Simulation summary

| Compound | Space group | Case | Theory | Remark | Result |
|---|---|---|---|---|---|
| titanium molybdenum telluride (TiMoTe4) | Pmmn | - | r2SCAN+rVV10 | - | E_form -0.5 eV atom⁻¹ |
| MgLaScIn | F-43m | - | r2SCAN | - | λ 0.289; average distance an electron travels between collisions at 300 K 4.102 nm |
| TiMo3Si2C6 | P3m1 | -1.5% uniaxial strain along [0001] | PBEsol | without LO-TO splitting | top zone-centre optical mode 771 1/cm |
| Sr4As2ClBr | P2/m | -1% biaxial strain in the (100) plane | r2SCAN | - | strain energy E_s 1.410 meV atom⁻¹; average in-plane stress (σ_xx + σ_yy)/2 (tensile > 0) -0.706 GPa |